Computed values

[r²SCAN] monoclinic Nb2 O7 Sn2 (#12): E_form = -2.27 eV/atom
[r2SCAN+rVV10] triclinic Bi5 O9 Sr1 (#1): E_form = -1.49 eV/atom